Computed values

InAlP2 (P-4m2) with Cd on 12.5% of the In sites (1.4×10²¹ cm⁻³), ordered alloy, periodic array of neutral dopants, at the undoped r2SCAN lattice, no spin-orbit coupling by LAK on r2SCAN geometries (remark: not checked against measurements) -> shift of the valence band edge on doping (aligned at the host's cores) 0.166 eV, spectral weight kept by the valence band edge 90 %, share of the valence band edge on Cd 5.9 %, shift of the conduction band edge on doping (aligned at the host's cores) 0.114 eV, spectral weight kept by the conduction band edge 99 %, share of the conduction band edge on Cd 3.0 %
Sn-doped MgZnO₂ (Pmc2₁), 12.5% Sn_Zn, 2.6×10²¹ cm⁻³, ordered alloy, periodic array of neutral dopants, at the undoped r2SCAN lattice, no spin-orbit coupling by LAK on r2SCAN geometries (remark: not checked against measurements; the host is distorted throughout the cell) -> shift of the valence band edge on doping (aligned at the host's cores) -0.059 eV, spectral weight kept by the valence band edge 75 %, share of the valence band edge on Sn 0.1 %
InGaZnO₄ in the R3m structure with 11.1% Ce occupancy of the In positions (dopant density 1.4×10²¹ cm⁻³), crystal with Ga and Zn in separate layers, periodic array of neutral dopants, at the undoped r2SCAN lattice, no spin-orbit coupling by LAK on r2SCAN geometries (remark: not checked against measurements; dopant states pin the Fermi level, so the carrier count is an estimate) -> shift of the valence band edge on doping (aligned at the host's cores) 0.004 eV, spectral weight kept by the valence band edge 98 %, share of the valence band edge on Ce 0.1 %, spin splitting of the valence band edge (minority minus majority) 0.001 eV, shift of the conduction band edge on doping (aligned at the host's cores) 0.161 eV, spectral weight kept by the conduction band edge 94 %
α-Ga₂O₃ (R-3c) doped with Sn on 6.25% of the Ga sites (2.6×10²¹ cm⁻³), periodic array of neutral dopants, at the undoped r2SCAN lattice, no spin-orbit coupling by TASK on r2SCAN geometries (remark: not checked against measurements) -> shift of the valence band edge on doping (aligned at the host's cores) -0.098 eV, spectral weight kept by the valence band edge 98 %, share of the valence band edge on Sn 0.3 %, shift of the conduction band edge on doping (aligned at the host's cores) -0.309 eV, spectral weight kept by the conduction band edge 96 %, share of the conduction band edge on Sn 8.6 %